First-principles data

WC run on (001) Ti5Mo surface (No. 2), 19.8 Å film finished: E_vac − EF = 3.60 eV
DFT (PBEsol) run on (010) YNiGa surface (No. 62), 6.4 Å film finished: surface energy per unit area = 1.60 J/m^2
DFT (PBEsol) run on BaSi2 (P6/mmm) finished: near-Fermi-level density of states (DOS, window half-width ≈ 0.4 eV) = 0.537 states/eV per atom
HSE06 hybrid DFT run on CdTe (cadmium telluride) (No. 61), (100) facet, 7.8 Å film finished: nearest-neighbor distance averaged over all atoms = 2.836 angstrom, slab thickness between the outermost nuclei = 3.918 angstrom, minimum nearest-neighbour distance = 2.836 angstrom
DFT-LDA run on ordered GaTe0.25Se0.375S0.375 (No. 1), neutral vacant gallium site (site 5 of 8), 32-atom cell finished: calculated largest spacing between adjacent energy levels near the Fermi level = 0.577 eV, calculated electronic gap between occupied and empty levels = 0.000 eV
PET-OMAD-S (machine-learned potential) run on PdZn5 (No. 189) finished: formation energy from the elements = -0.27 eV/atom
HSE06 hybrid DFT run on Ni4MnFe3 (I4/mmm) finished: calculated Eg = 0.00 eV
r²SCAN+D3(BJ)-ATM run on Ca2TiPt3Si4 (No. 115) finished: near-Fermi-level density of states (DOS, window half-width ≈ 0.4 eV) = 0.446 states/eV per atom